Calculated properties

With r2SCAN+rVV10 with PBEsol's Born charges and ε∞, we obtain for Al-doped rutile TiO2 with 2 Al replacing Ti and 1 O vacancy per 16 formula units (lowest arrangement found, (001) film at 0% biaxial strain, space group Fmm2, the ideal rutile cell's axes a ≤ b, single domain at 0 K and fixed strain) (remark: this method missed its lab check; a very soft mode makes the permittivity uncertain normal to the film; functionals disagree over twofold along one direction; functionals disagree on whether it's polar; the cell is polar, so this may be a frozen ferroelectric's response; undoped rutile TiO2 comes out much too soft) a smallest principal value of the zero-frequency dielectric tensor of 63.1, a second-largest principal static dielectric constant of 128 and a largest eigenvalue of the static dielectric tensor of 930.
Calculations on Al-doped rutile TiO2 with 2 Al replacing Ti and 1 O vacancy per 12 formula units (one quasi-random cell, stress-free, space group P1, the ideal rutile cell's axes a ≤ b, single domain at 0 K and fixed strain) with PBEsol (remark: the same calculation in r2SCAN+rVV10 missed its lab check; the cell is polar, so this may be a frozen ferroelectric's response; undoped rutile TiO2 comes out much too soft) yield a smallest principal value of the zero-frequency dielectric tensor of 73.8, a second-largest principal static dielectric constant of 206 and a largest eigenvalue of the static dielectric tensor of 268.
Calculations on rutile TiO2 with 2 La for Ti and 1 O vacancy in 8 formula units (lowest arrangement found, (110) film at -2% biaxial strain, space group P1, the ideal rutile cell's axes a ≤ b, single domain at 0 K and fixed strain) with LDA (remark: the same calculation in r2SCAN+rVV10 missed its lab check; the rutile cell is probably only metastable; the rutile cell is partly reconstructed; for one orientation of the dopants; undoped rutile TiO2 comes out much too soft) yield a smallest principal value of the zero-frequency dielectric tensor of 13.2, a second-largest principal static dielectric constant of 26.4 and a largest eigenvalue of the static dielectric tensor of 31.3.
With r2SCAN+rVV10 with PBEsol's Born charges and ε∞, we obtain for (K, Ta) co-doped Ruddlesden-Popper Sr2TiO4 (1 K on Sr sites and 1 Ta on Ti sites per 4 formula units) (lowest arrangement found, stress-free, space group Pmm2, the ideal Ruddlesden-Popper cell's axes a ≤ b, single domain at 0 K and fixed strain) (remark: this method missed its lab check) a smallest principal value of the zero-frequency dielectric tensor of 16.6, a second-largest principal static dielectric constant of 79.3 and a largest eigenvalue of the static dielectric tensor of 81.4.
Calculations on rutile TiO2 with 2 Sc for Ti and 1 O vacancy in 8 formula units (lowest arrangement found, (001) film at +2% biaxial strain, space group Imm2, the ideal rutile cell's axes a ≤ b, single domain at 0 K and fixed strain) with PBEsol (remark: the same calculation in r2SCAN+rVV10 missed its lab check; undoped rutile TiO2 comes out much too soft) yield a smallest principal value of the zero-frequency dielectric tensor of 17.9, a second-largest principal static dielectric constant of 40.0 and a largest eigenvalue of the static dielectric tensor of 97.8.
Calculations on Ruddlesden-Popper Sr4Zr3O10 (stress-free, space group P21/c, the ideal Ruddlesden-Popper cell's axes a ≤ b, single domain at 0 K and fixed strain) with PBEsol (remark: the Ruddlesden-Popper cell can't hold tilts that may lower it) yield a smallest principal value of the zero-frequency dielectric tensor of 22.2, a second-largest principal static dielectric constant of 31.2 and a largest eigenvalue of the static dielectric tensor of 37.2.
Calculations on rutile TiO2 with 1 Al for Ti and 1 interstitial H in 8 formula units (lowest arrangement found, stress-free, space group P1, the ideal rutile cell's axes a ≤ b, single domain at 0 K and fixed strain) with r2SCAN+rVV10 with PBEsol's Born charges and ε∞ (remark: this method missed its lab check; undoped rutile TiO2 comes out much too soft) yield a smallest principal value of the zero-frequency dielectric tensor of 71.1, a second-largest principal static dielectric constant of 88.8 and a largest eigenvalue of the static dielectric tensor of 131.
Calculations on Al-doped rutile TiO2 with 2 Al replacing Ti and 1 O vacancy per 8 formula units (stress-free monoclinic cell (Cm), most stable ordering examined, axes of the rutile prototype with a ≤ b, constant-strain values for one domain at 0 K) with r2SCAN+rVV10 with PBEsol's Born charges and ε∞ (remark: this method missed its lab check; a lower form of the rutile cell exists; undoped rutile TiO2 comes out much too soft) yield a smallest principal value of the zero-frequency dielectric tensor of 28.0, a second-largest principal static dielectric constant of 30.2 and a largest eigenvalue of the static dielectric tensor of 67.7.
Calculations on a rutile TiO2/GeO2 (100) superlattice (period of 3 + 1 cation planes, zero-stress cell, P2/m symmetry, axes of the ideal rutile cell, single domain, constant strain, T = 0 K) with r2SCAN+rVV10 with PBEsol's Born charges and ε∞ (remark: this method missed its lab check; undoped rutile TiO2 comes out much too soft) yield a smallest principal value of the zero-frequency dielectric tensor of 42.9, a second-largest principal static dielectric constant of 69.8 and a largest eigenvalue of the static dielectric tensor of 202.
Calculations on zirconium-alloyed rutile TiO2 containing 1 Zr in place of Ti per 8 formula units ((101) film coherently strained to IrO2, space group P-1, ideal rutile axes, single domain, T = 0 K, constant strain) with PBEsol (remark: the same calculation in r2SCAN+rVV10 missed its lab check; a very soft mode makes the permittivity uncertain normal to the film; for one orientation of the dopants; undoped rutile TiO2 comes out much too soft) yield a smallest principal value of the zero-frequency dielectric tensor of 118, a second-largest principal static dielectric constant of 146 and a largest eigenvalue of the static dielectric tensor of 451.
With PBEsol, we obtain for Ba-substituted perovskite SrTiO3 (3 Ba on Sr sites per 4 formula units) (lowest arrangement found, (110) film at +2% biaxial strain, space group Pm, pseudocubic axes a ≤ b, single domain at 0 K and fixed strain) (remark: the same calculation in r2SCAN+rVV10 missed its lab check; for one orientation of the dopants; the cell is polar, so this may be a frozen ferroelectric's response; omits the quantum motion that keeps real SrTiO3 non-polar) a smallest principal value of the zero-frequency dielectric tensor of 28.1, a second-largest principal static dielectric constant of 59.1 and a largest eigenvalue of the static dielectric tensor of 61.8.
With r2SCAN+rVV10 with PBEsol's Born charges and ε∞, we obtain for perovskite SrTiO3 with 1 Hf for Ti in 4 formula units ((111) film at 0% biaxial strain, space group P1, pseudocubic axes a ≤ b ≤ c, single domain at 0 K and fixed strain) (remark: this method missed its lab check; for one orientation of the dopants; the cell is polar, so this may be a frozen ferroelectric's response; omits the quantum motion that keeps real SrTiO3 non-polar) a smallest principal value of the zero-frequency dielectric tensor of 50.4, a second-largest principal static dielectric constant of 124 and a largest eigenvalue of the static dielectric tensor of 183.
Calculations on perovskite CaTiO3 containing 1 Ca vacancy and 2 interstitial H per 8 formula units (most favorable arrangement found, cell and ions relaxed, space group P1, pseudo-cubic axes with a ≤ b ≤ c, monodomain fixed-strain response at 0 K) with PBEsol (remark: the same calculation in r2SCAN+rVV10 missed its lab check; the cell is polar, so this may be a frozen ferroelectric's response; r2SCAN+rVV10 overestimates undoped CaTiO3's permittivity) yield a smallest principal value of the zero-frequency dielectric tensor of 39.7, a second-largest principal static dielectric constant of 91.2 and a largest eigenvalue of the static dielectric tensor of 165.
With PBEsol, we obtain for a perovskite superlattice with SrTiO3 and LaScO3 layered parallel to the (111) plane (3 and 1 cation planes in turn, stress-free, space group P1, pseudocubic axes a ≤ b ≤ c, single domain at 0 K and fixed strain) (remark: the same calculation in r2SCAN+rVV10 missed its lab check; the cell is polar, so this may be a frozen ferroelectric's response; omits the quantum motion that keeps real SrTiO3 non-polar) a smallest principal value of the zero-frequency dielectric tensor of 78.4, a second-largest principal static dielectric constant of 89.0 and a largest eigenvalue of the static dielectric tensor of 97.6.
Calculations on perovskite-type NaTaO3 (pseudomorphic (001) layer, in-plane strain ε_xx = ε_yy = +1%, P21/m, pseudocubic axes b ≥ a, one domain, constant-strain conditions at 0 K) with PBEsol (remark: the same calculation in r2SCAN+rVV10 missed its lab check; a very soft mode makes the permittivity uncertain normal to the film; the soft mode is very sensitive to the pseudopotentials) yield a smallest principal value of the zero-frequency dielectric tensor of 120, a second-largest principal static dielectric constant of 510 and a largest eigenvalue of the static dielectric tensor of 1520.
With LDA, we obtain for r-TiO2 (rutile phase) ((101) film strained 50% of the way to the lattice of RuO2, space group P21/c, the ideal rutile cell's axes, single domain at 0 K and fixed strain) (remark: the same calculation in r2SCAN+rVV10 missed its lab check; functionals disagree over twofold along one direction; undoped rutile TiO2 comes out much too soft) a smallest principal value of the zero-frequency dielectric tensor of 153, a second-largest principal static dielectric constant of 184 and a largest eigenvalue of the static dielectric tensor of 277.